{"formula": "Ge2SbGaTe5", "sg": "P3m1", "case": "(0001) biaxial strain, ε = +1%", "xc": "LDA", "remark": "doubtful", "density of states within about 0.2 eV of the Fermi level [states/eV per atom]": 0.256}
{"formula": "HfZrWC", "sg": "P-6m2", "case": "on the lattice of HfTiWC", "xc": "PBE", "density of states within about 0.2 eV of the Fermi level [states/eV per atom]": 0.826}
{"formula": "NbMo2", "sg": "Fmmm", "xc": "PBE", "density of states within about 0.2 eV of the Fermi level [states/eV per atom]": 0.551, "mean Fermi velocity [10⁵ m/s]": 7.554, "shear modulus (Hill average) [GPa]": 97.09, "Young's modulus (Hill average) [GPa]": 255.5, "Poisson's ratio (Hill average)": 0.316, "longitudinal speed of sound in a polycrystal [km/s]": 6.133}
{"formula": "TaNb2CN2", "sg": "Immm", "case": "uniaxial [010] strain of +0.5%", "xc": "PBE", "density of states within about 0.2 eV of the Fermi level [states/eV per atom]": 0.428}
{"formula": "Bi2RuFeO6", "sg": "R3", "xc": "r2SCAN", "remark": "not the ground state", "density of states within about 0.2 eV of the Fermi level [states/eV per atom]": 0.462, "spin polarisation near the Fermi level [%]": 74.49, "largest spin moment on one atom [μB]": 3.745}
{"formula": "ZrVSi", "sg": "P4/nmm", "case": "+3% shear strain between [001] and [100]", "xc": "r2SCAN", "density of states within about 0.2 eV of the Fermi level [states/eV per atom]": 0.452}
{"formula": "fcc In", "xc": "PBEsol", "density of states within about 0.2 eV of the Fermi level [states/eV per atom]": 0.452, "mean Fermi velocity [10⁵ m/s]": 14.58}
{"formula": "ThPt2Si2", "sg": "I4/mmm", "case": "(100) biaxial strain, ε = -1.2%", "xc": "LDA", "density of states within about 0.2 eV of the Fermi level [states/eV per atom]": 0.477}
{"formula": "FeCoB2", "sg": "P21/m", "xc": "PBE", "density of states within about 0.2 eV of the Fermi level [states/eV per atom]": 0.651, "spin polarisation near the Fermi level [%]": -66.58, "largest spin moment on one atom [μB]": 1.098}
{"formula": "Li2Ga", "sg": "Cmcm", "case": "(010) biaxial strain, ε = +1%", "xc": "r2SCAN", "density of states within about 0.2 eV of the Fermi level [states/eV per atom]": 0.214, "energy relative to the unstrained cell [meV/atom]": 0.439, "mean in-plane stress, positive in tension [GPa]": 0.756}
{"formula": "WTiO4", "sg": "Cmmm", "xc": "rVV10", "density of states within about 0.2 eV of the Fermi level [states/eV per atom]": 0.594}
{"formula": "FeB-type TiSi", "sg": "Pnma", "case": "+2.4% (100) biaxial strain, out-of-plane dimension fixed", "xc": "PBEsol", "density of states within about 0.2 eV of the Fermi level [states/eV per atom]": 0.338}
{"formula": "BaSrTiNbO6", "sg": "F-43m", "xc": "PBE", "density of states within about 0.2 eV of the Fermi level [states/eV per atom]": 0.206}
{"formula": "CuBiO2", "sg": "P4mm", "xc": "PBEsol", "density of states within about 0.2 eV of the Fermi level [states/eV per atom]": 0.182, "mean Fermi velocity [10⁵ m/s]": 5.295}
{"formula": "T′-Pr2CuO4", "xc": "LAK", "density of states within about 0.2 eV of the Fermi level [states/eV per atom]": 0.391, "spin polarisation near the Fermi level [%]": 80.76, "largest spin moment on one atom [μB]": 1.715, "lab value": "ordered moment 0.4 μB (for Cu, neutron scattering)"}
{"formula": "TaSi3C2Ge2", "sg": "Pm", "case": "uniaxial [100] strain of -0.8%", "xc": "PBE", "density of states within about 0.2 eV of the Fermi level [states/eV per atom]": 0.175}
{"formula": "Ca2FeMoBi4", "sg": "P-4m2", "case": "under an applied pressure of 6 GPa", "xc": "MS2", "density of states within about 0.2 eV of the Fermi level [states/eV per atom]": 0.477, "spin polarisation near the Fermi level [%]": -6.61, "largest spin moment on one atom [μB]": 2.474}
{"formula": "Au7Cu3", "sg": "C2", "xc": "PBE", "remark": "doubtful: the k-mesh, or the interpolation on it, may be too coarse", "density of states within about 0.2 eV of the Fermi level [states/eV per atom]": 0.318}
{"formula": "NbMoN2", "sg": "P-6m2", "xc": "PBEsol", "density of states within about 0.2 eV of the Fermi level [states/eV per atom]": 0.435, "mean Fermi velocity [10⁵ m/s]": 4.062}
{"formula": "NbSTe", "sg": "P-6m2", "case": "same cell size and shape as ReSTe", "xc": "PBE+D3(BJ)", "density of states within about 0.2 eV of the Fermi level [states/eV per atom]": 1.004}
{"formula": "Mg4PdZn", "sg": "C2/m", "case": "+1% uniaxial strain along [010]", "xc": "LDA", "density of states within about 0.2 eV of the Fermi level [states/eV per atom]": 0.281}
{"formula": "KTi2CP", "sg": "P4mm", "case": "(110) biaxial strain, ε = -1.5%", "xc": "PBE", "remark": "doubtful", "density of states within about 0.2 eV of the Fermi level [states/eV per atom]": 0.311}
{"formula": "GaP", "sg": "P63/mmc", "xc": "PBEsol", "density of states within about 0.2 eV of the Fermi level [states/eV per atom]": 0.362, "energy relative to the zinc blende structure [meV/atom]": 386.1}
{"formula": "Hf3Ta2", "sg": "P3m1", "xc": "LDA", "density of states within about 0.2 eV of the Fermi level [states/eV per atom]": 1.378}